DFT results

formula	case	method	remark	segregation energy from its most stable site in bulk Ir (negative if bound) (most stable site) [eV]
O impurity in the coherent twin boundary (Σ3 [1-10](111) symmetric tilt) of FCC Ir	number of solute atoms per unit GB area = 1.3 nm⁻²	GGA-PBEsol	the same calculation in r2SCAN missed its lab check	-0.16